At the SevenNet-0 (machine-learned potential) level, ZnHOF (R3m) (space group Cm before optimization) shows a formation energy of -1.65 eV/atom. At the HSE level, Cr3WSb8 (P422) (-2.4% biaxial strain in the (110) plane) shows a near-Fermi-level density of states (DOS, window half-width ≈ 0.4 eV) of 0.404 states/eV per atom, a spin polarisation near the Fermi level of 21.10 %, a largest local magnetic moment (spin contribution) of 4.078 Bohr magnetons, a ΔE vs. the undeformed cell of 12.65 meV/atom and a direction-averaged in-plane stress σip (positive for tension) of -3.979 GPa.